ZnV₂N [P6₃/mmc], (101̄0) surface plane, 9.9 Å thick layer
functional: r²SCAN
theoretical band gap: 0.00 eV

NaSbS2, (001) film, about 11 Å thick, with Tl for the outermost Na
functional: HSEsol
theoretical band gap: 0.64 eV

Ruddlesden–Popper Sr3V2O7 [I4/mmm]
functional: HSE06
theoretical band gap: 0.00 eV

Sc3Sb2S [P-3m1], (11-20) surface, 5.9 Å film
functional: HISS
theoretical band gap: 0.00 eV

L21 AlCu₂Mn, (110) surface plane, 8.3 Å thick layer
functional: PBEsol+DMFT
theoretical band gap: 0.00 eV
measured: bulk AlCu2Mn (Heusler, Fm-3m): band gap 0 eV (metallic, no gap)

Co2PdNi2, (10-11) film, about 9 Å thick (on the ordered crystal's own axes), with Ru for the outermost Pd
functional: AM05
theoretical band gap: 0.00 eV

InAgSe₂O₈ [C2/m]
functional: HSE03
theoretical band gap: 2.38 eV

RhNiAl2 [Fm-3m], (110) surface, 12.4 Å film
functional: HSE06
theoretical band gap: 0.00 eV